{"formula": "Pca2_1 Hf0.5Zr0.5O2:Si with 3.12% Si on the cation sublattice and 1.56% uncompensated O vacancies on the O sublattice", "case": "σ = 0, single SQS configuration, Zr16Hf15SiO63", "xc": "DFT-LDA", "remark": "not checked against measurements", "computed band gap (counting any defect levels) [eV]": 1.83}
{"formula": "calcium-doped ZrO2 in the polar Pca2_1 phase, Ca on 3.12% of cation sites with compensating V_O on 1.56% of O sites", "case": "-1% biaxial strain relative to the polar phase's (001) plane, lowest-energy orientation for this phase, one Zr31CaO63 SQS cell", "xc": "HSE06 on r2SCAN+rVV10 geometries", "remark": "not checked against measurements", "computed band gap (counting any defect levels) [eV]": 5.04}
{"formula": "anatase TiO2 co-doped with 1 Sc and 1 V on Ti sites per 8 formula units", "case": "stress-free P-42m cell, most stable atomic arrangement found", "xc": "r2SCAN+rVV10", "remark": "not checked against measurements", "computed band gap [eV]": 2.16}
{"formula": "P21/c monoclinic phase of Hf0.5Zr0.5O2 with Mg dopants at 3.12% of cation sites and charge-neutralizing O vacancies at 1.56% of sites", "case": "0% biaxial strain relative to the polar phase's (111) plane, lowest-energy orientation for this phase, one Zr16Hf15MgO63 SQS cell", "xc": "HSE06 on r2SCAN+rVV10 geometries", "remark": "not checked against measurements; the monoclinic phase is strongly distorted", "computed band gap (counting any defect levels) [eV]": 5.49}
{"formula": "P42/nmc Hf0.5Zr0.5O2 containing 3.12 cation% Al, 3.12 cation% Y and compensating vacancies on 1.56% of O sites", "case": "σ = 0, single SQS configuration, Hf15Zr15AlYO63", "xc": "GGA-PBEsol", "remark": "not checked against measurements; the tetragonal cell is distorted, and is tetragonal only on average", "computed band gap (counting any defect levels) [eV]": 4.13}
{"formula": "wurtzite Al0.75Sc0.25N doped with 16.7% La on the cation sites", "case": "(0001)-oriented film at -2% biaxial strain, single Al28Sc12La8N48 special quasirandom structure, lowest unconstrained polarization-switching path found for 48 formula units", "xc": "HSE06 on r2SCAN+rVV10 geometries", "computed band gap (at the transition state) [eV]": 3.35}
{"formula": "rutile cell of 16 TiO2 formula units with substitution of 1 Ca for Ti and 2 F for O", "case": "most stable of the configurations tested, unstressed, P1 space group", "xc": "DD-PBE0 on r2SCAN+rVV10 geometries", "remark": "not checked against measurements; the rutile cell can't hold a distortion that may lower it", "computed band gap [eV]": 3.25}
{"formula": "P21/c monoclinic phase of Hf0.5Zr0.5O2 with Sb dopants at 12.5% of cation sites and charge-neutralizing O vacancies at 3.12% of sites", "case": "σ = 0, single SQS configuration, Hf14Zr14Sb4O62", "xc": "r2SCAN+rVV10", "remark": "not checked against measurements", "computed band gap (counting any defect levels) [eV]": 2.39}
{"formula": "calcium-doped ZnO, rocksalt phase, doping level 8.33% of cation sites", "case": "σ = 0, single SQS configuration, Zn44Ca4O48", "xc": "HSE06 on r2SCAN+rVV10 geometries", "remark": "this method missed its lab check", "computed band gap (counting any defect levels) [eV]": 3.00}
{"formula": "layered hexagonal (held flat) GaN with Sc on 25% of the cation sites", "case": "clamped to the wurtzite phase's (0001) plane at -3% biaxial strain, one quasi-random Ga36Sc12N48 cell", "xc": "r2SCAN+rVV10", "remark": "the same calculation in HSE06 missed its lab check", "computed band gap (counting any defect levels) [eV]": 2.33}
{"formula": "wurtzite-type AlN with strontium substituted on 25% and zirconium on 25% of the cation sites", "case": "σ = 0, single SQS configuration, Al24Sr12Zr12N48", "xc": "r²SCAN", "remark": "the same calculation in HSE06 missed its lab check", "computed band gap (counting any defect levels) [eV]": 1.65}
{"formula": "Ce-doped antipolar orthorhombic Pbca HfO2 with 18.8% of the cation sites occupied by Ce", "case": "σ = 0, single SQS configuration, Hf26Ce6O64", "xc": "r²SCAN", "remark": "not checked against measurements", "computed band gap (counting any defect levels) [eV]": 2.31}
{"formula": "aluminum-doped HfO2 in the polar Pca2_1 phase, Al on 6.25% of cation sites with compensating V_O on 1.56% of O sites", "case": "+3% biaxial strain relative to the polar phase's (111) plane, lowest-energy orientation for this phase, one Hf30Al2O63 SQS cell", "xc": "DFT-LDA", "remark": "not checked against measurements; the best-oriented polar phase is strongly distorted", "computed band gap (counting any defect levels) [eV]": 3.79}
{"formula": "wurtzite-type GaN with zinc substituted on 8.33% and silicon on 8.33% of the cation sites", "case": "(0001) growth plane, 0% biaxial strain, disorder represented by a single quasi-random Ga40Zn4Si4N48 supercell", "xc": "HSE06 on r2SCAN+rVV10 geometries", "remark": "this method missed its lab check", "computed band gap (counting any defect levels) [eV]": 2.92}
{"formula": "polar orthorhombic (Pca21) ZrO2 with Al on 6.25% of the cation sites and compensating vacancies on 1.56% of the O sites", "case": "stress-free, one quasi-random Zr30Al2O63 cell, lowest unconstrained path found for polarization reversal in 32 formula units", "xc": "HSE06 on r2SCAN+rVV10 geometries", "computed band gap (at the transition state) [eV]": 5.08}
{"formula": "polar orthorhombic (Pca21) HfO2 with Al on 6.25% of the cation sites, Si on 3.12% of the cation sites and compensating vacancies on 1.56% of the O sites", "case": "stress-free, one quasi-random Hf29Al2SiO63 cell, uniform polarization reversal with the polar and spacer layers swapping roles", "xc": "HSE06 on r2SCAN+rVV10 geometries", "remark": "the band's highest image may be no saddle", "computed band gap (at the transition state) [eV]": 5.46}
{"formula": "magnesium-doped Hf0.5Zr0.5O2 in the polar Pca2_1 phase, Mg on 6.25% of cation sites with compensating V_O on 3.12% of O sites", "case": "(001) growth plane, +2% biaxial strain, disorder represented by a single quasi-random Hf15Zr15Mg2O62 supercell", "xc": "HSE06 on r2SCAN+rVV10 geometries", "remark": "not checked against measurements", "computed band gap (counting any defect levels) [eV]": 5.32}
{"formula": "gadolinium- and scandium-doped Pca2_1 Hf0.5Zr0.5O2 with the two dopants on 6.25% and 6.25% of the cation sites respectively and 3.12% of the O sites vacant for charge compensation", "case": "σ = 0, Hf14Zr14Gd2Sc2O62 SQS (one configuration), lowest path found for P reversal of 32 f.u., no constraint on the path", "xc": "HSE06 on r2SCAN+rVV10 geometries", "remark": "the polar phase is strongly distorted; 4f levels left out", "computed band gap (at the transition state) [eV]": 5.35}
{"formula": "antipolar o-HfO2 (Pbca) with 9.38% Zn cation substitution compensated by 4.69% vacancies on the O sublattice", "case": "σ = 0, single SQS configuration, Hf29Zn3O61", "xc": "GGA-PBEsol", "remark": "not checked against measurements", "computed band gap (counting any defect levels) [eV]": 3.44}
{"formula": "wurtzite Al0.83Sc0.17N doped with 4.17% In on the cation sites", "case": "σ = 0, single SQS configuration, Al38Sc8In2N48", "xc": "r²SCAN", "remark": "the same calculation in HSE06 missed its lab check", "computed band gap (counting any defect levels) [eV]": 4.13}
{"formula": "perovskite (BaTiO3)_8 containing 4 substitutional Hf at Ti positions", "case": "one quasi-random cell, stress-free, space group Cc", "xc": "r2SCAN+rVV10", "remark": "not checked against measurements", "computed band gap [eV]": 3.04}
{"formula": "perovskite SrTiO3 with 6 Y for Sr and 6 Al for Ti in 8 formula units", "case": "one quasi-random cell, stress-free, space group Pm", "xc": "HSE06 on r2SCAN+rVV10 geometries", "remark": "not checked against measurements", "computed band gap [eV]": 4.53}
{"formula": "layered hexagonal (held flat) Al0.67Sc0.33N with Y on 4.17% of the cation sites", "case": "stress-free, one quasi-random Al30Sc16Y2N48 cell", "xc": "r²SCAN", "remark": "the same calculation in HSE06 missed its lab check", "computed band gap (counting any defect levels) [eV]": 1.73}
{"formula": "polar orthorhombic (Pca21) ZrO2 with Ga on 12.5% of the cation sites and compensating vacancies on 3.12% of the O sites", "case": "(111) film at +2% biaxial strain, one quasi-random Zr28Ga4O62 cell", "xc": "HSE06 on r2SCAN+rVV10 geometries", "remark": "not checked against measurements; the polar phase is strongly distorted", "computed band gap (counting any defect levels) [eV]": 5.18}